formula	symmetry	functional	result
NbO₃Y	Pca2₁, orthorhombic	r2SCAN+rVV10	enthalpy of formation -3.37 eV per atom
LaFe4P12	Im-3	r2SCAN, from the Fermi surface	⟨ωp⟩ 1.63 eV